PBEsol ΔSCF on r2SCAN+rVV10 geometries run on clean TiN(100) slab, surface Ti atom (bonded to 5 N, and to Cl of the adsorbate; 0.1 Å below the adsorbate-free surface's top heavy atom) beside intact adsorbed SiMe3Cl, surface coverage 0.86 nm⁻² (remark: its lab check passed, but had no case like this; at best metastable, as a reacted form is lower) finished: Ti 2p3/2 CLS relative to the substrate component = 0.07 eV
r2SCAN ΔSCF on r2SCAN+rVV10 geometries run on bare TiO2 anatase (101) surface, surface Ti atom (bonded to 5 O, and to Br of the adsorbate; 0.5 Å below the adsorbate-free surface's top heavy atom) beside reacted HBr (split into Br (on Ti) and H (on O)), surface coverage 0.86 nm⁻² (remark: its lab check passed, but had no case like this; other products may be lower; less sure for a transition metal in a compound) finished: Ti 2p3/2 CLS relative to the substrate component = -0.10 eV, initial-state contribution to the Ti 2p3/2 core-level shift relative to the substrate peak = -0.13 eV, relaxation contribution to the Ti 2p3/2 chemical shift with respect to the substrate peak = 0.03 eV
HSE06 ΔSCF on r2SCAN+rVV10 geometries run on clean α-Al2O3(0001), Ti atom (bonded to 4 O, and to 3 O of the surface) of intact adsorbed Ti(OiPr)4, surface coverage 0.73 nm⁻² (remark: not checked against measurements; less sure, as electrons probably drifted into a level that the hole pulls down; less sure for a transition metal in a compound) finished: core-level Ti 2p3/2 binding-energy shift (relative to Ti bonded to 4 O in gaseous Ti(OiPr)4) = 1.31 eV
RPBE ΔSCF on r2SCAN+rVV10 geometries run on clean C54 TiSi2(001) surface, surface Ti atom (bonded to 8 Si, and to N of the adsorbate; level with the adsorbate-free surface's top heavy atom) beside intact adsorbed pyrrole, surface coverage 0.64 nm⁻² (remark: its lab check passed, but had no case like this; the thin slab distorts; the surface is metastable, as it has a lower form) finished: Ti 2p3/2 CLS relative to the substrate component = 0.51 eV
PBEsol ΔSCF on r2SCAN+rVV10 geometries run on Ru(0001), with a quarter layer of O in hcp hollows (2×2), Ti atom (in C6H18N3Ti; bonded to 3 N, and to 2 O of the surface) of the adsorbed product of the step Ti(NMe2)4 → Ti(NMe2)3* + NMe2*, coverage 0.99 per nm² (remark: not checked against measurements; the product may have lower forms; less sure for a transition metal in a compound) finished: core-level Ti 2p3/2 binding-energy shift (relative to Ti bonded to 4 N in gaseous Ti(NMe2)4, after adding the adsorbate-free surface's work function) = 0.19 eV
r2SCAN ΔSCF on r2SCAN+rVV10 geometries run on gaseous titanium tetraiodide (TiI4), Ti atom (bonded to 4 I), molecule in isolation (remark: less sure for a transition metal in a compound) finished: Ti 2p3/2 XPS peak shift in binding energy, referenced to Ti with 4 bonded Cl neighbours in TiCl4 vapour = -1.81 eV, Ti 2p3/2 CLS in the initial-state approximation, relative to Ti bonded to 4 Cl in an isolated TiCl4 molecule = -0.76 eV, core-hole screening part of the Ti 2p3/2 CLS relative to Ti coordinated to 4 Cl in an isolated TiCl4 molecule = -1.05 eV
PBEsol ΔSCF on r2SCAN+rVV10 geometries run on Ir(111) (clean surface), Ti atom (bonded to 4 F, and to Ir of the surface) of intact adsorbed TiF4, surface coverage 0.98 nm⁻² (remark: not checked against measurements; less sure for a transition metal in a compound) finished: ΔBE(Ti 2p3/2) vs. Ti bonded to 4 F in gas-phase TiF4, after adding the work function Φ of the adsorbate-free surface = -5.35 eV
r2SCAN ΔSCF on r2SCAN+rVV10 geometries run on amorphous InGaZnO4 surface at a coverage of 6.9 OH per nm², Ti atom (in Cl3Ti; bonded to 3 Cl, and to 2 O of the surface) of the adsorbed product of the step O-H* + TiCl4 → O-TiCl3* + HCl, surface coverage 0.86 nm⁻² (remark: not checked against measurements; one small patch, and a learned potential made the glass; the surface is metastable, as it has a lower form; the product may have lower forms; less sure, as electrons probably drifted into a level that the hole pulls down; less sure for a transition metal in a compound) finished: Ti 2p3/2 XPS peak shift in binding energy, referenced to Ti with 4 bonded Cl neighbours in TiCl4 vapour = -2.25 eV, core-hole screening part of the Ti 2p3/2 CLS relative to Ti coordinated to 4 Cl in an isolated TiCl4 molecule = -1.16 eV